Calculated properties

Calculations on an O atom (of a hydroxyl; neighbours Ga at 1.86 Å (which has 4 O), In at 2.19 Å (6 O); H at 0.995 Å; 1.0 Å from the defect) at interstitial H (charge +1; as a hydroxyl; nearest metals Ga at 2.5 Å, In at 2.7 Å, Zn at 2.8 Å, Ga at 3.1 Å and In at 3.1 Å) in amorphous oxide with a metal composition of In:Ga:Zn = 3:2:1 with HSE06 ΔSCF on r2SCAN geometries (remark: a learned potential made the glass; includes a lasting rearrangement of the glass; without the cell's charged background, about 0.2 eV higher per unit of positive charge) yield an O 1s XPS binding energy shift vs. the mean over O atoms in the defect-free film of 2.12 eV.
With r2SCAN ΔSCF on r2SCAN+rVV10 geometries, we obtain for an O atom (bonded to C, and to 2 W of the surface; one of 2 alike) of intact adsorbed CoCp(CO)2 on bare W(110) (coverage 0.88 per nm²) (remark: not checked against measurements; at best metastable, as a reacted form is lower) a ΔE_B(O 1s) + Φ(adsorbate-free surface), relative to gaseous (C5H5)Co(CO)2, O bonded to C of -2.84 eV, an initial-state part of the O 1s shift (relative to O bonded to C in gaseous CoCp(CO)2, after adding the adsorbate-free surface's work function) of 0.41 eV and a final-state (screening) part of the O 1s shift (relative to O bonded to C in gaseous CoCp(CO)2, after adding the adsorbate-free surface's work function) of -3.25 eV.
With HSE06 on r2SCAN geometries, we obtain for an In atom (bonded to 4 O; to 5 O without the defect; 2.83 Å from the defect) at an O vacancy (charge +2; the missing O was bonded to 2 In and 1 Zn; nearest metals In at 2.4 Å, Zn at 2.6 Å, In at 2.8 Å, In at 3.0 Å and In at 3.1 Å) in amorphous In-Zn oxide (In:Zn = 2:1) (remark: such values missed their lab check, which had only other elements; a learned potential made the glass) a ¹¹⁵In C_Q of -241 MHz.
Calculations on a surface Hf atom (bonded to 3 O and 3 F, and to F of the adsorbate; 2.7 Å below the adsorbate-free surface's top heavy atom) beside intact adsorbed HF on HfO2 (amorphous, 6.7 surface F per nm²) (at a coverage of 0.84/nm²) with r2SCAN ΔSCF on r2SCAN+rVV10 geometries (remark: its lab check passed, but had no case like this; one small patch, and a learned potential made the glass; the surface is metastable, as it has a lower form; at best metastable, as a reacted form is lower; a bond of the surface opens; less sure for a transition metal in a compound) yield a ΔBE(Hf 4f7/2) vs. the substrate peak of 0.82 eV, an initial-state contribution to the substrate-referenced hafnium 4f7/2 binding-energy shift of 0.54 eV and a Hf 4f7/2 final-state shift vs. the substrate line of 0.28 eV.
With rev-vdW-DF2//r2SCAN+rVV10, we obtain for Nb(110) slab, initially bare, with S surface coverage of 4.3 atoms per square nanometre (A = 0.92 nm² per surface cell) (remark: r2SCAN+rVV10 missed its lab check on level shifts) a vacuum level relative to the Fermi level of 5.13 eV and a shift in work function (ΔΦ) caused by the surface modification of 0.41 eV.
Calculations on W on the Si site at the coincidence interface between tetragonal MoSi2(110) and Ti-terminated TiN(111) (1 solute per 0.71 nm², 4:9 surface unit cell match, twist angle 0.1°, TiN strain 0.9% and 0.6%) with r²SCAN (remark: this method missed its lab check; an idealized interface, with no sites tried inside the TiN; the conductor would break within itself first) yield a Δ(2γ_int) per solute atom in the Rice-Wang model, solute on the TiN fracture surface (negative = embrittling) of 2.26 eV and a change in Griffith work of interfacial separation due to the solute, per unit area, solute on the TiN free surface after cleavage of 0.51 J/m2.
With PBEsol on r2SCAN geometries, we obtain for vacancy-mediated Fe diffusion in hexagonal B2 Hf1 in P6/mmm (occupying the Hf lattice site, associated with a missing Hf atom) (remark: not checked against measurements; may not be converged with the cell's size) a solute–vacancy binding enthalpy at 0 K (positive when the pair is bound) of -0.04 eV.
Calculations on the band of the symmetric C-H stretch of CH3 bonded to Si (one mode per cell) at the reacting site after the step SiH3CH3(g) → SiH2CH3* + H* (at the two atoms of one dimer (bare Si and bare Si)) on clean Si0.25Ge0.75(001)-2×1 (A_cell = 2.5 nm²) with GGA-PBEsol (remark: the product may have lower forms) yield a band position (harmonic approximation) of 2951 cm⁻¹.
With LAK with a full core hole on r2SCAN geometries, we obtain for an O atom (of a hydroxyl; neighbours In at 2.25 Å (which has 6 O), In at 2.27 Å (6 O), In at 2.28 Å (6 O); H at 0.983 Å; 0.98 Å from the defect) at interstitial H (charge +1; as a hydroxyl; nearest metals In at 2.8 Å, In at 2.9 Å, In at 2.9 Å, In at 3.0 Å and In at 3.0 Å) in amorphous oxide with a metal composition of In:Ga:Zn = 10:1:1 (convolved with a 1 eV broadening function, energies calibrated on the observed peak of ZnO) (remark: not checked against measurements; a learned potential made the glass; includes a lasting rearrangement of the glass) a maximum cross-section σ_max of the 1st of 4 O K-edge absorption peaks of 0.89 Mb, an oxygen K-edge photoabsorption cross section at peak 2 of 4 of 1.10 Mb, a σ_abs at the 3rd of 4 O K-edge peaks of 0.90 Mb and a σ_abs at the 4th of 4 O K-edge maxima of 0.52 Mb.
Calculations on the gas-phase MeCp protonolysis MeCpPtMe3 + HBr → Pt(CH3)3Br + MeCpH (MeCpH: 1-methylcyclopentadiene) with transition-state theory with Eckart tunneling on PW6B95-D3(BJ)//ωB97X-D3(BJ) (remark: the same calculation in ωB97M-V missed its lab check on rates) yield a base-10 logarithm of the limiting high-pressure rate constant k_∞ in cm³ molecule⁻¹ s⁻¹ at 100 °C of -23.6, a base-10 logarithm of the limiting high-pressure rate constant k_∞ in cm³ molecule⁻¹ s⁻¹ at 200 °C of -21.5, a base-10 logarithm of the limiting high-pressure rate constant k_∞ in cm³ molecule⁻¹ s⁻¹ at 300 °C of -20.1 and a base-10 logarithm of the limiting high-pressure rate constant k_∞ in cm³ molecule⁻¹ s⁻¹ at 400 °C of -19.1.
Calculations on the reaction O-WF5* + N2H4 → O-WF4(NHNH2)* + HF (co-reactant's ligand exchange; following O-H* + WF6 → O-WF5* + HF; the grafted W is bonded to one O of the surface) on hydroxylated α-cristobalite SiO2(101) with 4.9 single silanols per nm² (lateral cell area of 1.63 nm²) with transition-state theory on rev-vdW-DF2//r2SCAN+rVV10 (remark: r2SCAN+rVV10 missed its lab check on barriers; a higher saddle may lie on the way; a lower path may exist; the products lie above the transition state) yield a log10(rate/s⁻¹) per free site from the gas at 1 Torr, 100 °C of -6.8, a log10(rate/s⁻¹) per free site from the gas at 1 Torr, 200 °C of -5.8, a log10(rate/s⁻¹) per free site from the gas at 1 Torr, 300 °C of -5.2, a log10(rate/s⁻¹) per free site from the gas at 1 Torr, 400 °C of -4.7, a log10 of the rate constant in s⁻¹ from the adsorbed state at 100 °C of -5.1 and a log10 of the rate constant in s⁻¹ from the adsorbed state at 200 °C of -1.8.
With PBEsol on rescaled r2SCAN geometries, we obtain for cleavage on the (10-10) plane of Si in P63/mmc (hexagonal-diamond structure, cut between atomic planes 2.21 Å apart) (remark: not checked against measurements) a relaxed cleavage energy (sum over both faces, 1×1 cell) of 2.53 J/m2, an unrelaxed work of separation (both surfaces combined) of 2.92 J/m2 and a rigid-block cohesive strength estimated at the separation of maximum traction in r2SCAN of 22.4 GPa.
With HISS + one-dimensional multiphonon theory with HSE06 coupling, we obtain for Ni replacing Ti (NiTi) in rutile TiO2 in P42/mnm (spin-polarized, total moment 0 μB at charge state 0 and 1 μB at charge state -1) (remark: the same atoms are lower as another defect; the spin is unsure; a lower electronic state was found; depends on the cell's size; the host also self-traps holes; other routes probably dominate; such values missed their lab check badly, and real capture can be far faster) a direct MPE hole capture cross section at 300 K (initial charge -1) of 1.4e-19 cm².
With r²SCAN, we obtain for an O atom (bonded to 2 In and 1 Ga; to 3 In and 1 Ga without the defect; 3.63 Å from the defect) at interstitial H (charge +1; as a hydroxyl; nearest metals Ga at 2.3 Å, In at 2.6 Å, Ga at 2.7 Å, In at 2.9 Å and In at 2.9 Å) in non-crystalline In-Ga oxide of metal composition In:Ga = 1:5 (remark: such values missed their lab check; a learned potential made the glass) a ¹⁷O quadrupolar coupling constant C_Q of 4.80 MHz and an electric-field-gradient (EFG) asymmetry η of 0.27.
With r2SCAN+rVV10, we obtain for Ag(111) slab, initially bare, with O surface coverage of 10.4 atoms per square nanometre (A = 0.86 nm² per surface cell) (remark: a rebuilt layer, which a real surface needn't reach) a pre-modification mean Bader charge, lifted surface Ag bonded to 2 added O of -0.02 e, a Bader charge after modification (mean), lifted surface Ag bonded to 2 added O of 0.55 e, a bond length d_avg before modification (unbroken backbonds to Ag neighbors, lifted surface Ag coordinated to 2 added O) of 2.883 Å and an Ag–Ag distance following modification, averaged over the intact back bonds of a lifted surface Ag carrying 2 added O of 2.944 Å.
With PBEsol on rescaled r2SCAN geometries, we obtain for H at a vacancy trap on the Si sublattice of hexagonal Si3 Ti5 in P63/mcm (H in 3-fold Ti coordination) (remark: not checked against measurements) a ZPE-uncorrected E_bind(H_i–vacancy) with attraction taken as positive of 0.34 eV and an E_b(H–vacancy) for interstitial H (positive = bound, incl. r²SCAN ZPE) of 0.28 eV.